DFT results

Q: What does r2SCAN+rVV10 give for TlBiSe2 (R-3m)?
A: The mass per unit volume is 8.05 g/cm^3, the signed distance to the hull of all other phases (positive above) is -48 meV/atom and the atomization energy per atom is 3.08 eV atom⁻¹.

Q: What does r2SCAN give for Ir2MnSb (I4/mmm)?
A: The mass per unit volume is 15.02 g/cm^3, the signed distance to the hull of all other phases (positive above) is 200 meV/atom, the atomization energy per atom is 5.21 eV atom⁻¹ and the DOS at EF is 0.31 per eV per atom.

Q: What does r2SCAN give for Ag2Ba3O6 (I4/mmm)?
A: The mass per unit volume is 6.51 g/cm^3, the signed distance to the hull of all other phases (positive above) is 94 meV/atom, the atomization energy per atom is 4.28 eV atom⁻¹ and the DOS at EF is 0.23 per eV per atom.

Task: estimate the r2SCAN result for KMoReO6 (P4/mmm) (no spin).
Answer: mass per unit volume 6.13 g/cm^3, atomization energy per atom 5.46 eV atom⁻¹ and DOS at EF 0.238 per eV per atom

Task: estimate the r2SCAN+rVV10 result for PbBi2O4Br2 (Cmce).
Answer: mass per unit volume 7.58 g/cm^3, signed distance to the hull of all other phases (positive above) 254 meV/atom, atomization energy per atom 3.46 eV atom⁻¹ and DOS at EF 0.12 per eV per atom

Q: What does PBE give for Sm2RhAu (Fm-3m)?
A: The mass per unit volume is 10.79 g/cm^3, the signed distance to the hull of all other phases (positive above) is 43 meV/atom and the DOS at EF is 0.68 per eV per atom.

Task: estimate the r2SCAN result for pyrite-type SiP2 (Pa-3).
Answer: mass per unit volume 3.19 g/cm^3, signed distance to the hull of all other phases (positive above) 18 meV/atom, atomization energy per atom 3.96 eV atom⁻¹ and DOS at EF 0.12 per eV per atom

Task: estimate the r2SCAN result for Ba2Nb5O9 (P4/mmm).
Answer: mass per unit volume 6.85 g/cm^3, signed distance to the hull of all other phases (positive above) -10 meV/atom, atomization energy per atom 6.66 eV atom⁻¹ and DOS at EF 0.15 per eV per atom

Q: What does r2SCAN+D3 give for LaSb3F12 (R3m)?
A: The mass per unit volume is 5.16 g/cm^3 and the signed distance to the hull of all other phases (positive above) is 56 meV/atom.

Q: What does r2SCAN+rVV10 give for K3NaNi2As4 (Pmmn)?
A: The mass per unit volume is 3.85 g/cm^3, the signed distance to the hull of all other phases (positive above) is -6 meV/atom and the atomization energy per atom is 3.12 eV atom⁻¹.

Q: What does r2SCAN give for BaPb2CoO5 (I4/mcm)?
A: The mass per unit volume is 8.11 g/cm^3, the signed distance to the hull of all other phases (positive above) is 121 meV/atom and the atomization energy per atom is 4.53 eV atom⁻¹.

Task: estimate the r2SCAN result for K2SrWO5 (Cmcm).
Answer: mass per unit volume 4.74 g/cm^3, signed distance to the hull of all other phases (positive above) 37 meV/atom and atomization energy per atom 5.33 eV atom⁻¹

Task: estimate the r2SCAN result for LuThTaO6 (P-1).
Answer: mass per unit volume 9.77 g/cm^3 and atomization energy per atom 7.63 eV atom⁻¹

Q: What does r2SCAN give for SrAl2O(BO3)2 (R32)?
A: The mass per unit volume is 2.73 g/cm^3, the signed distance to the hull of all other phases (positive above) is 22 meV/atom and the atomization energy per atom is 6.50 eV atom⁻¹.

Task: estimate the r2SCAN result for MoSi2-type OsAl2.
Answer: mass per unit volume 9.79 g/cm^3 and atomization energy per atom 5.73 eV atom⁻¹

Q: What does r2SCAN+U give for BaNi4O8 (P-3m1)?
A: The mass per unit volume is 4.85 g/cm^3.

Task: estimate the r2SCAN result for ErAlSi (Cmcm).
Answer: mass per unit volume 6.48 g/cm^3, signed distance to the hull of all other phases (positive above) -10 meV/atom and DOS at EF 0.27 per eV per atom
As measured, ErAlSi (α-ThSi2 type, I41/amd) has a density of 5.689 g/cm³ (powder, X-ray density, X-ray Rietveld refinement).

Q: What does PBE give for Na9(N3)I8 (P-31m)?
A: The mass per unit volume is 3.36 g/cm^3, the signed distance to the hull of all other phases (positive above) is 17 meV/atom and the atomization energy per atom is 2.83 eV atom⁻¹.

Task: estimate the PBE result for perovskite NaSbO3 (Pnma).
Answer: mass per unit volume 5.41 g/cm^3, signed distance to the hull of all other phases (positive above) 91 meV/atom and atomization energy per atom 4.13 eV atom⁻¹
Measurements on NaSbO3 (brizziite, R-3) find a density of 4.95 g/cm³ (calculated from X-ray cell).

Task: estimate the r2SCAN result for Ti3Ge (I-4).
Answer: mass per unit volume 5.37 g/cm^3, signed distance to the hull of all other phases (positive above) 14 meV/atom, atomization energy per atom 4.97 eV atom⁻¹ and DOS at EF 0.99 per eV per atom

Task: estimate the PBE result for RbCaI3 (Pnma).
Answer: mass per unit volume 3.81 g/cm^3, signed distance to the hull of all other phases (positive above) -3 meV/atom and atomization energy per atom 2.92 eV atom⁻¹

Q: What does PBE give for CeIr2AlSi (P4/nmm)?
A: The mass per unit volume is 10.85 g/cm^3, the signed distance to the hull of all other phases (positive above) is -25 meV/atom, the atomization energy per atom is 6.40 eV atom⁻¹ and the DOS at EF is 1.20 per eV per atom.

Task: estimate the r2SCAN result for Na2MoPdAs2 (P-4m2).
Answer: mass per unit volume 5.50 g/cm^3, signed distance to the hull of all other phases (positive above) -1 meV/atom, atomization energy per atom 3.41 eV atom⁻¹ and DOS at EF 0.32 per eV per atom

Task: estimate the r2SCAN+U result for Sr2Co2O5 (Pbam).
Answer: mass per unit volume 5.39 g/cm^3 and signed distance to the hull of all other phases (positive above) 52 meV/atom

Task: estimate the r2SCAN result for SiP2O7 (P63/m).
Answer: mass per unit volume 2.89 g/cm^3, signed distance to the hull of all other phases (positive above) 6 meV/atom and atomization energy per atom 5.63 eV atom⁻¹
When SiP2O7 (AIII, monoclinic, P21/c) is measured, the density is 3.046 g/cm³ (single crystal, X-ray density, X-ray diffraction).

Task: estimate the r2SCAN result for Th2FeAl4Ge2 (I4/mmm).
Answer: mass per unit volume 7.16 g/cm^3, signed distance to the hull of all other phases (positive above) 4 meV/atom, atomization energy per atom 4.81 eV atom⁻¹ and DOS at EF 0.39 per eV per atom

Q: What does r2SCAN give for Ce3Ru7Si6 (Cmmm)?
A: The mass per unit volume is 7.88 g/cm^3, the signed distance to the hull of all other phases (positive above) is 36 meV/atom, the atomization energy per atom is 6.10 eV atom⁻¹ and the DOS at EF is 0.50 per eV per atom.

Task: estimate the r2SCAN+U result for MnP2O7 (C2).
Answer: mass per unit volume 3.60 g/cm^3

Task: estimate the r2SCAN result for KCrF3 (C2/m).
Answer: mass per unit volume 3.40 g/cm^3, signed distance to the hull of all other phases (positive above) 66 meV/atom and atomization energy per atom 4.27 eV atom⁻¹

Q: What does r2SCAN give for SrCa2N2 (C2/c)?
A: The mass per unit volume is 3.35 g/cm^3, the signed distance to the hull of all other phases (positive above) is 26 meV/atom and the atomization energy per atom is 3.94 eV atom⁻¹.

Q: What does r2SCAN give for PdZn (P213) (no spin)?
A: The mass per unit volume is 9.93 g/cm^3, the atomization energy per atom is 3.28 eV atom⁻¹ and the DOS at EF is 0.398 per eV per atom.

Task: estimate the r2SCAN+rVV10 result for Mn2WO6 (P42/mnm).
Answer: mass per unit volume 6.83 g/cm^3, signed distance to the hull of all other phases (positive above) 24 meV/atom and atomization energy per atom 5.83 eV atom⁻¹